Calculated properties

We ran B3LYP-D4/C-PCM on the third transition state in the aqueous cleavage of the Si-Sb bond of SiF3-SbH2 (a cluster model of antimony-doped silicon) by water (3 further explicit waters, in pure water, associative path; at this point: 3 H transfers) and found that its Si-Sb bond distance (bond to the leaving group) is 4.355 Å and its imag. freq. (abs. value) is 1094 cm^-1.